Computed values

crystal	system	theory	lattice constant a [Å]	mean distance to the nearest neighbour [Å]	height between the outermost atoms [Å]	spacing of the two layers' centres [Å]
ScGaS3	sheet, two layers, turned 180°, S over a deeper S	PBE+D3(BJ)	3.692	2.340	14.99	8.957